First-principles data

[transition-state theory on HSE06-D3(BJ)//r²SCAN+rVV10] hydroxylated m-ZrO2(-111) with 4.5 bridging OH/nm², reaction O-H* + Ru(dmpd)2 → O-Ru(dmpd)* + Hdmpd (Ru(dmpd)2 = bis(2,4-dimethylpentadienyl)ruthenium), 1.33 nm² cell, gas at 10 Pa (remark: r2SCAN+rVV10 missed its lab check on sticking probabilities): Arrhenius activation energy for reaction from the adsorbed state (250 °C) = 1.53 eV, log10 of the first-order rate constant for reaction of the adsorbed species, in s⁻¹, at 250 °C = -2.5, log10 of the rate constant of the reverse reaction in s⁻¹ at 250 °C = 4.7, log10 of the reaction probability at 250 °C = -8.5
[DFT-r2SCAN] amorphous InGaZnO4, O atom (bonded to 2 In and 1 Ga; 3.35 Å from the defect) at interstitial H (charge -1; as a hydroxyl; nearest metals Zn at 2.6 Å, Ga at 2.7 Å, In at 2.7 Å, Zn at 2.8 Å and Ga at 2.8 Å) (remark: not checked against measurements; a learned potential made the glass; metals trap two of the electrons, and in HSE06 such forms are almost never as stable as charge +1; without the cell's charged background, about 0.2 eV higher per unit of positive charge; with the core hole its sign may differ): initial-state chemical shift of the O 1s binding energy from its mean in the defect-free film = -0.38 eV, initial-state contribution to the O 1s binding energy shift, referenced to the same atom with no defect present = -0.23 eV
[ωB97M-V//ωB97X-D3(BJ)] the gas-phase protolysis GeCl4 + N2H4 → GeCl3NHNH2 + HCl (remark: this method missed its lab check on activation energies): enthalpy barrier at 298 K with respect to the free reactants on the singlet potential energy surface = 48.5 kJ mol⁻¹
[r²SCAN-D4//PBE0-D3(BJ)] gas-phase reaction Rh(allyl)(C2H4)2 + NH3 → Rh(NH2)(C2H4)2 + propene (remark: not checked against measurements; the saddle lies below the separated products; the barrier from the reactants' complex may be much higher): ΔH^‡ at 298 K for one step, referenced to isolated reactants = 62.4 kJ mol⁻¹
[DFT-r2SCAN] N at the symmetric [1-100] tilt grain boundary with (11-23) boundary plane in hcp Ru, most stable site, one solute atom per 0.83 nm²: nearest Ru neighbor distance of the N solute = 1.98 angstrom, Bader charge of the N solute = -1.05 e, Voronoi polyhedral volume of the N solute atom = 9.7 Å³
[RPBE] C54 TiSi2 (space group Fddd), diffusion of Ti-site Ni via Ti vacancies, path: the lowest for long-range travel along one line (remark: not checked against measurements): ΔP_min, lowest principal value of the transition-state elastic dipole tensor less the orientational average of the ground-state one (P > 0 for expansion) = 2.3 eV, intermediate principal component of the activation elastic dipole, saddle point minus orientation-averaged ground state (positive if it expands the crystal) = 8.7 eV, max. principal value of the migration dipole tensor, transition state minus orientational average of the ground state (> 0 for expansion) = 15.9 eV
[DFT-r2SCAN] sapphire (Al2O3), Si-on-Al substitution neighboring a Cl-on-O substitution (Si(Al)–Cl(O)), charge 0: Bader charge of one Al atom 3.2 Å from the defect center = 2.51 e, Bader charge of one O atom 3.4 Å from the defect center = -1.68 e, Bader charge of one Al atom 3.5 Å from the defect center = 2.49 e, Bader charge of one Al atom 3.7 Å from the defect center = 2.46 e, average Bader charge of 2 O atoms 3.7 Å from the defect center = -1.68 e, Bader charge of one O atom 3.9 Å from the defect center = -1.68 e
[rev-vdW-DF2] C in place of one Ti atom 4.2 Å below the TiN(100) surface, C relaxes off the site (remark: run without spin, though it may be magnetic): vertical offset of C above the highest atoms of the clean substrate = -4.82 angstrom, distance of C from the ideal lattice position = 0.90 angstrom, nearest C–N separation = 1.40 angstrom, net charge on carbon (Bader partitioning) = 1.12 e, largest shift in a host atom's position = 0.40 angstrom
[DFT-r2SCAN] In-Ga-Zn oxide (amorphous, 5:1:3 metal atomic ratio), In atom (bonded to 6 O; 3.48 Å from the defect) at an O vacancy holding one H (charge -1; as H on metal; the missing O was bonded to 1 Ga and 2 Zn; nearest metals In at 1.6 Å, In at 1.8 Å, Zn at 1.9 Å, Zn at 3.5 Å and In at 3.6 Å) (remark: such values missed their lab check, which had only other elements; a learned potential made the glass; it may ionize in a larger cell; metals trap two of the electrons, and in HSE06 such forms are almost never as stable as charge +1): ¹¹⁵In quadrupole coupling C_Q (eQV_zz/h) = 263 MHz, electric field gradient asymmetry parameter = 0.54
[ωB97M-V//ωB97X-D3(BJ)] gaseous TeCl3⁺, cation of: tellurium trichloride: spin multiplicity of the ground state = 1
[LAK on r²SCAN geometries] non-crystalline In-Zn oxide of metal composition In:Zn = 1:3, O vacancy (charge +1; the missing O was bonded to 2 In and 2 Zn; nearest metals Zn at 1.8 Å, In at 2.1 Å, Zn at 2.2 Å, In at 2.9 Å and Zn at 3.0 Å) (remark: not checked against measurements; a learned potential made the glass; it may ionize in a larger cell; this form is never the stable one in HSE06): standard deviation of the full EPR spectrum due to In, Ga and H hyperfine splittings = 106.1 mT, standard deviation σ of the entire In, Ga and H hyperfine pattern in ESR after removing the nucleus with the largest contribution = 6.7 mT, participation ratio (PR) of the spin density as a fraction of a roughly 150-atom cell = 0.075
[DFT-r2SCAN] extra O atom at an interstitial site in a stack of monoclinic HfO2(001) between TaC(001) electrodes, 2.6 Å from the electrode's outer plane at interface 1, 7.5×10¹³ per cm² (remark: one site in one model; the defect moves or rebonds away from this site): electrons donated by the defect to the electrode (Bader) = -0.92, shortest bond distance from the O atom, to a neighboring Hf = 1.9 angstrom, oxygen Bader charge = -1.26 e
[r²SCAN-D4/SMD//B3LYP-D4] aqueous-phase reaction of H3PO4, aided by H3O⁺, with the silicon nitride model compound Si(OH)3-NHSiH3 to break the Si–N bond, 3 further explicit waters, etchant at 1 mol/L, its parts already together, associative path (remark: this method missed its lab check; the change with temperature is unreliable; ωB97M-V's Si-N barriers are far below those from measured etch rates): per-bond log10 TST rate (rate in s⁻¹) for 1 M preassociated etchant at T = 80 °C = 7.3, per-bond log10 TST rate (rate in s⁻¹) for 1 M preassociated etchant at T = 160 °C = 6.3
[RPBE on rescaled r²SCAN geometries] tetragonal MoSi2 (space group I4/mmm), freestanding 1.13 nm thick membrane with (110) surface orientation, made, 5 atomic layers, 300 K, current along [1-10] (remark: not checked against measurements): Sharvin conductance per unit width = 5.66 G₀/nm, ballistic electrical conductance divided by cross-section area = 0.384 ×10¹⁵ S/m², ballistic conductance per unit area relative to bulk = 3.32, ratio of electrical conductivity to that of the bulk for a common constant relaxation time = 2.37
[B3LYP-D4/C-PCM] cleavage of the Si–O bond by aqueous H2F3⁻ in the Si(OH)3-OSi(OH)3 cluster model of SiO2, 3 further explicit waters, etchant at 1 mol/L, associative path (remark: this method missed its lab check): free energy difference at 25 °C between the two points that fix the ωB97M-V barrier (upper minus lower) = 57.4 kJ mol⁻¹
[LC-ωPBE-D3(BJ)/SMD//B3LYP-D4] the aqueous cleavage of the Si-N bond of Si(OH)3-NHSiH3 (a cluster model of silicon nitride) by HF2⁻ with NH4⁺, 3 further explicit waters, etchant at 1 mol/L, its parts already together, associative path (remark: this method missed its lab check; in ωB97M-V/SMD it lies below a neighboring minimum, so is no barrier from that side): Gibbs free energy change from the isolated reactants to transition state 3 (silicon–nitrogen bond scission) at 25 °C = 2.3 kJ mol⁻¹